{"compound": "SrCaU2O8", "space_group": "P2/m, #10", "method": "HISS+SOC", "remark": "doubtful: it includes the strain energy of another functional's geometry", "energy of mixing from SrUO4 and CaUO4 in the R-3m structure [meV/atom]": 7.071}